Calculations on K2ZrTe3 (P21/c) with r2SCAN yield a ΔE<sub>f</sub> of -1.22 eV/atom.
With r2SCANh, we obtain for Zn<sub>7</sub>Mg<sub>25</sub>S<sub>32</sub> (P-43m, No. 215) (NSP calculation) a ΔE<sub>f</sub> of -1.52 eV/atom.
With r2SCAN, we obtain for Sc<sub>5</sub>BSe<sub>4</sub> (I4/m, No. 87) a ΔE<sub>f</sub> of -1.63 eV/atom.
Calculations on GaNiZr (P-62m, No. 189) with r2SCAN yield a ΔE<sub>f</sub> of -0.69 eV/atom.
Calculations on NbTi<sub>2</sub>O<sub>6</sub> (P4<sub>2</sub>/mnm, No. 136) with PBE0 yield a ΔE<sub>f</sub> of -3.03 eV/atom.
With r2SCAN, we obtain for CdMgO<sub>2</sub> (R-3m, No. 166) a ΔE<sub>f</sub> of -2.07 eV/atom.
Calculations on Cu<sub>3</sub>BaSe<sub>3</sub> (C2/m, No. 12) with r2SCAN+rVV10 yield a ΔE<sub>f</sub> of -0.77 eV/atom.
With PBEsol, we obtain for Pd<sub>2</sub>Ta<sub>3</sub> (I4/mmm, No. 139) a ΔE<sub>f</sub> of -0.31 eV/atom.
With r2SCAN, we obtain for Fe<sub>3</sub>Zr (P3m1, No. 156) a ΔE<sub>f</sub> of -0.14 eV/atom.
With r2SCAN, we obtain for Ga<sub>8</sub>Cu<sub>7</sub>NaO<sub>16</sub> (P1, No. 1) a ΔE<sub>f</sub> of -1.42 eV/atom.
With r2SCANh, we obtain for thiospinel Rh<sub>2</sub>CoS<sub>4</sub> a ΔE<sub>f</sub> of -0.74 eV/atom.
With r2SCAN+rVV10, we obtain for CuY<sub>4</sub>Te<sub>3</sub> (Cmmm, No. 65) a ΔE<sub>f</sub> of -1.21 eV/atom.
With r2SCAN, we obtain for Sn<sub>2</sub>BeMgP<sub>4</sub> (I-4, No. 82) a ΔE<sub>f</sub> of -0.33 eV/atom.
Calculations on NdDyTe2 (P63mc) with r2SCAN+rVV10 yield a ΔE<sub>f</sub> of -1.64 eV/atom.
With r2SCAN+U, we obtain for Ba16PrSc7Mo8O48 (Fmmm) a ΔE<sub>f</sub> of -3.09 eV/atom.
Calculations on ZnNi7B16O32 (C2) with r2SCAN+U yield a ΔE<sub>f</sub> of -2.27 eV/atom.
Calculations on CoCeSb<sub>2</sub> (P4/nmm, No. 129) with r2SCAN+rVV10 yield a ΔE<sub>f</sub> of -0.69 eV/atom.
With HSEsol, we obtain for Mg11Cd4SnTe16 (I-42m) a ΔE<sub>f</sub> of -0.82 eV/atom.
Calculations on Sc<sub>5</sub>GeAs<sub>2</sub> (Pnma, No. 62) with r2SCAN+rVV10 yield a ΔE<sub>f</sub> of -1.13 eV/atom.
With r2SCAN+rVV10, we obtain for HoLiSe<sub>2</sub> (R-3m, No. 166) a ΔE<sub>f</sub> of -1.97 eV/atom.
With r2SCAN, we obtain for Si<sub>4</sub>Se<sub>3</sub> (Pmmn, No. 59) a ΔE<sub>f</sub> of -0.26 eV/atom.
Calculations on Au<sub>4</sub>Ca<sub>2</sub>Ba (Immm, No. 71) with r2SCAN+rVV10 yield a ΔE<sub>f</sub> of -0.79 eV/atom.
With HSE06, we obtain for BaZrAs<sub>2</sub>O<sub>8</sub> (C2/m, No. 12) a ΔE<sub>f</sub> of -2.30 eV/atom.
Calculations on NbCoO<sub>4</sub> (C2/m, No. 12) with r2SCAN+rVV10 yield a ΔE<sub>f</sub> of -2.23 eV/atom.